{"compound": "Si-terminated bare CoSi2(111) surface (outermost trilayer Si-Co-Si)", "system": "Se atom (bonded to 2 H, and to Co of the surface) of intact adsorbed H2Se, coverage 0.91 × 10¹⁴ cm⁻²", "method": "r2SCAN ΔSCF on r2SCAN+rVV10 geometries", "remark": "not checked against measurements; at best metastable, as a reacted form is lower", "ΔBE(Se 3d5/2) vs. Se bonded to 2 H in gas-phase H2Se, after adding the work function Φ of the adsorbate-free surface [eV]": -1.06, "Se 3d5/2 binding-energy shift excluding final-state relaxation, with the pre-adsorption surface work function added (reference: Se bonded to 2 H in gas-phase H2Se) [eV]": 2.45, "screening contribution to the Se 3d5/2 binding energy shift with respect to Se bound to 2 H in gaseous H2Se, with the work function of the adsorbate-free surface added [eV]": -3.51}
{"compound": "bare Pnma-NiSi(010) (shortest cell edge along b)", "system": "Se atom (bonded to 2 H, and to Ni of the surface) of intact adsorbed H2Se, coverage 0.89 × 10¹⁴ cm⁻²", "method": "r2SCAN ΔSCF on r2SCAN+rVV10 geometries", "remark": "not checked against measurements; the thin slab distorts; the surface is metastable, as it has a lower form; at best metastable, as a reacted form is lower", "ΔBE(Se 3d5/2) vs. Se bonded to 2 H in gas-phase H2Se, after adding the work function Φ of the adsorbate-free surface [eV]": -1.76, "Se 3d5/2 binding-energy shift excluding final-state relaxation, with the pre-adsorption surface work function added (reference: Se bonded to 2 H in gas-phase H2Se) [eV]": 1.55, "screening contribution to the Se 3d5/2 binding energy shift with respect to Se bound to 2 H in gaseous H2Se, with the work function of the adsorbate-free surface added [eV]": -3.31}
{"compound": "gaseous bis(trimethylsilyl)selenium (Se(SiMe3)2)", "system": "Se atom (bonded to 2 Si), in the isolated-molecule limit", "method": "RPBE ΔSCF on r2SCAN+rVV10 geometries", "remark": "its lab check passed, but lacked some of these elements", "E_B(Se 3d5/2) − E_B(Se 3d5/2 of Se bonded to 2 H in gas-phase H2Se) [eV]": -2.60}
{"compound": "bare Cu(111) slab", "system": "Se atom (bonded to 2 H, and to Cu of the surface) of intact adsorbed H2Se, coverage 1.14 × 10¹⁴ cm⁻²", "method": "PBEsol ΔSCF on r2SCAN+rVV10 geometries", "remark": "not checked against measurements", "ΔBE(Se 3d5/2) vs. Se bonded to 2 H in gas-phase H2Se, after adding the work function Φ of the adsorbate-free surface [eV]": -1.36}